| crystal | space group | case | theory | average Mössbauer isomer shift (IS) referenced to CaSnO$_{3}$ or SnO$_{2}$ [mm/s] |
|---|---|---|---|---|
| Ca2Rh4Sn3 | Cmce | 119Sn Mössbauer spectrum | r2SCAN | 1.61 |
| Sn$_{6}$Au$_{5}$Ag | C2/m, monoclinic | 119Sn Mössbauer parameters | r2SCAN | 2.42 |
| CaPd6Sn6 | Immm | 119Sn Mössbauer spectrum | r2SCAN | 1.91 |
| Sr2Pd3ZnSn4 | P-4m2 | 119Sn Mössbauer spectrum | r2SCAN | 1.87 |
| Sn$_{6}$InBa | Amm2, orthorhombic | 119Sn Mössbauer parameters | r2SCAN | 2.58 |
| Sn$_{4}$Ga$_{2}$Mn$_{6}$Hf | P6/mmm, hexagonal | 119Sn Mössbauer parameters | r2SCAN | 1.96 |
| Sn4As3P | P4/mmm | 119Sn Mössbauer spectrum | r2SCAN | 2.52 |
| Sn$_{3}$InMg$_{4}$Ba$_{2}$ | P$\bar{4}$m2, tetragonal | 119Sn Mössbauer parameters | r2SCAN | 1.91 |